Crystal	Space group	Theory	Result
yttrium rhodium boride (YRh2B)	P6_222	DFT (r2SCAN)	number of electrons in occupied 4d states per Y atom 1.9; occupied Y 4d band centre relative to EF -2.57 eV; number of electrons in occupied 4d states per Rh atom 8.3; occupied Rh 4d band centre relative to EF -2.59 eV; number of electrons in occupied 2p states per B atom 2.3; occupied B 2p band centre relative to EF -3.80 eV
hafnium germanide (Hf2Ge)	P-62m	DFT (r2SCAN)	number of electrons in occupied 5d states per Hf atom 3.1; occupied Hf 5d band centre relative to EF -1.83 eV; number of electrons in occupied 4s states per Ge atom 1.3; occupied Ge 4s band centre relative to EF -9.21 eV; number of electrons in occupied 4p states per Ge atom 3.1; occupied Ge 4p band centre relative to EF -3.11 eV
C9H12LiNO3	P-1	r²SCAN+rVV10	number of electrons in occupied 1s states per H atom 0.7; H 1s-band center vs. VBM (occupied states) -5.75 eV
Ca3MgZn8 intermetallic	R3m	DFT (r2SCAN)	number of electrons in occupied 3d states per Zn atom 10; occupied Zn 3d band centre relative to EF -7.45 eV
Mg3NbPd12 intermetallic	P4/mmm	DFT (r2SCAN)	number of electrons in occupied 4d states per Nb atom 3.9; occupied Nb 4d band centre relative to EF -3.21 eV; number of electrons in occupied 4d states per Pd atom 9.4; occupied Pd 4d band centre relative to EF -2.72 eV
Pd2CuGa intermetallic	Fm-3m	DFT (r2SCAN)	number of electrons in occupied 4p states per Ga atom 2.3; occupied Ga 4p band centre relative to EF -4.06 eV
titanium indium boride (Ti3InB)	Pm-3m	DFT (r2SCAN)	number of electrons in occupied 3d states per Ti atom 2.8; occupied Ti 3d band centre relative to EF -1.76 eV; number of electrons in occupied 5s states per In atom 1.2; occupied In 5s band centre relative to EF -6.06 eV; number of electrons in occupied 5p states per In atom 2.7; occupied In 5p band centre relative to EF -2.15 eV
GdCd3 intermetallic	P6_3/mmc	DFT (r2SCAN)	number of electrons in occupied 5d states per Gd atom 3.0; occupied Gd 5d band centre relative to EF -1.65 eV; number of electrons in occupied 4f states per Gd atom 7.0; occupied Gd 4f band centre relative to EF -5.79 eV; number of electrons in occupied 4d states per Cd atom 10; occupied Cd 4d band centre relative to EF -9.09 eV
lanthanum cerium hydride (La2Ce2H9)	I4/mmm	DFT (r2SCAN)	number of electrons in occupied 5d states per La atom 1.9; occupied La 5d band centre relative to EF -3.37 eV; number of electrons in occupied 4f states per La atom 0.2; occupied La 4f band centre relative to EF -3.15 eV; number of electrons in occupied 5d states per Ce atom 1.9; occupied Ce 5d band centre relative to EF -3.20 eV
titanium chromium gallium carbide (TiCrGaC)	P-3m1	DFT (r2SCAN)	number of electrons in occupied 3d states per Ti atom 2.8; occupied Ti 3d band centre relative to EF -2.39 eV; number of electrons in occupied 3d states per Cr atom 4.9; occupied Cr 3d band centre relative to EF -2.49 eV; number of electrons in occupied 4s states per Ga atom 1.2; occupied Ga 4s band centre relative to EF -6.07 eV
YCoNi2 intermetallic	R-3m	DFT (r2SCAN)	number of electrons in occupied 4d states per Y atom 2.3; occupied Y 4d band centre relative to EF -2.68 eV; number of electrons in occupied 3d states per Co atom 7.8; occupied Co 3d band centre relative to EF -2.46 eV; number of electrons in occupied 3d states per Ni atom 8.8; occupied Ni 3d band centre relative to EF -2.21 eV
CuCd2NpO6	C2/m	r²SCAN+U	number of electrons in occupied 3d states per Cu atom 9.2; Cu 3d-band center vs. VBM (occupied states) -3.55 eV; number of electrons in occupied 4d states per Cd atom 9.9; Cd 4d-band center vs. VBM (occupied states) -7.17 eV; number of electrons in occupied 6d states per Np atom 1.7; Np 6d-band center vs. VBM (occupied states) -4.02 eV